Simulation summary

ZnEt2 adsorbed on Si0.5Ge0.5(100)-(2×1), with one Cl on each dimer atom, associative (non-dissociative) adsorption at 0.82 nm⁻² by r2SCAN+rVV10 (remark: one random arrangement of the alloy; at best metastable, as a reacted form is lower in r2SCAN+rVV10) → minimum non-bonding separation of adsorbate Zn from surface Cl 3.17 angstrom